Computed values

AlN with 16.7% cation-site Lu doping in the layered-hexagonal (h-BN-type) phase, layers held planar, fully relaxed Al40Lu8N48 supercell, one special quasi-random structure / PBEsol (remark: not checked against measurements) / lattice parameter a: 3.394 Å / c-axis lattice parameter: 4.301 Å
the aqueous cleavage of the Ge-H bond of GeH3-H by OH⁻, 3 further explicit waters, etchant at 1 mol/L, an alternative to the lowest path found, direct path with no adduct / ωB97M-V/C-PCM//B3LYP-D4 (remark: this method missed its lab check; ωB97M-V's barriers for Ge and SiGe are far above those from measured etch rates) / Gibbs energy of activation at 25 °C taken as the largest increase from the reactants or any preceding minimum: 131.0 kJ mol⁻¹
zincblende gallium phosphide, W incorporated on the Ga sublattice, spin magnetic moments of 1 and 0 μB in charge states 0 and -1, respectively / HISS (remark: such values missed their lab check) / E_em^vert (e⁻ capture, initial q = 0): 0.61 eV / vertical optical transition energy for electron ionization at q = -1: 0.79 eV / vertical emission energy for radiative hole capture at charge state -1: 1.75 eV / E_abs for hole photoemission to the valence band from q = 0 (vertical): 1.93 eV
amorphous form of In2O3, O atom (bonded to 3 In; 3.33 Å from the defect) at an O vacancy (charge +2; the missing O was bonded to 3 In; nearest metals In at 2.5 Å, In at 2.7 Å, In at 2.8 Å, In at 2.9 Å and In at 3.6 Å) / LAK on r²SCAN geometries (remark: such values missed their lab check; a learned potential made the glass) / oxygen-17 quadrupolar coupling C_Q: 5.18 MHz